Simulation summary

Within r2SCAN, AgPtOs (space group R-3m) is found to have a ρ of 17.77 g/cm³, a ΔE vs. competing phases of 77 meV atom⁻¹, a cohesive energy of 5.53 eV per atom and a D(EF) of 0.72 per eV per atom.
Within r2SCAN, Al2ZnO4 spinel (space group Fd-3m) is found to have a net magnetic moment μ of 0.00 μB/atom.
Au2MgI4 (space group P2/m) was studied in r2SCAN, where its net magnetic moment μ equals 0.00 μB/atom.
Within r2SCAN+rVV10, SrSeO3 (space group P21/m) is found to have a B0 of 63 GPa.
Within r2SCAN, the (01-12) Bi4TlCs11O12 surface (space group R3) is found to have a surface energy of 0.23 J m⁻².
Within r2SCAN, TlCu7Al6O14 (space group R-3) is found to have a ρ of 5.80 g/cm³, a ΔE vs. competing phases of 78 meV atom⁻¹ and a cohesive energy of 5.24 eV per atom.
Within r2SCAN+rVV10, Mo2Sb2O11 (space group R32) is found to have an atomic volume of 14.3 Å^3/atom.
Within r2SCAN, the (010) In2RhMg surface (space group Cmcm) is found to have a WF of 3.23 eV.
the (211) Bi3In5O surface (space group I4/mcm) was studied in r2SCAN+rVV10, where its surface energy equals 0.50 J m⁻².
the (321) cubic Hf3N4 surface (space group I-43d) was studied in PBEsol, where its surface energy equals 2.22 J m⁻².
Within r2SCAN+U, FeAsO3 (space group P21/c) is found to have a shear modulus of 18 GPa and a modulus of elasticity of 42 GPa.
Sn6PbGeTe8 (space group Fm-3m) was studied in r2SCAN+rVV10, where its ρ equals 6.68 g/cm³, its ΔE vs. competing phases equals 13 meV atom⁻¹ and its cohesive energy equals 3.27 eV per atom.
Within r2SCAN, the (210) TiCaTeO6 surface (space group Pna21) is found to have a surface energy of 1.10 J m⁻².
HgAgLaCaO4 (space group P2/c) was studied in r2SCAN, where its formation energy equals -2.14 eV per atom.
Co3Ge2 (space group Pnma) was studied in PBEsol, where its atomic volume equals 12.0 Å^3/atom.
Within r2SCAN, W8HfRhLu14O48 (space group P2) is found to have a ρ of 9.70 g/cm³, a ΔE vs. competing phases of 34 meV atom⁻¹ and a cohesive energy of 6.93 eV per atom.
Within r2SCAN, hexagonal Gd2O3 (space group P-3m1) is found to have a calculated band gap Eg of 4.34 eV. When Gd2O3 (Ia-3) is measured, the band gap is 5.6 eV.
Within r2SCAN, Fe2LaSi2 (space group I4/mmm) is found to have a net magnetic moment μ of 0.00 μB/atom.
IrNiP (space group F-43m) was studied in r2SCAN, where its formation energy equals -0.52 eV per atom.
Within r2SCAN, GaCo35Y12B24 (space group Cmmm) (remark: the magnetic order is undecided) is found to have a net magnetic moment μ of 0.05 μB/atom.
VAl3O6 (space group R-3) was studied in r2SCAN+U, where its net magnetic moment μ equals 0.00 μB/atom.
Within r2SCAN+rVV10, the (211) PoO2 surface (space group Fm-3m) (remark: perhaps lowered by a distortion) is found to have a surface energy of 0.84 J m⁻².
Zr6CsBCl14 (space group Cmce) was studied in HSE06, where its calculated band gap Eg equals 1.82 eV.
Within r2SCAN, the (0001) surface of Sc3Pb2N2 (space group R-3m) is found to have a surface energy of 0.10 J m⁻².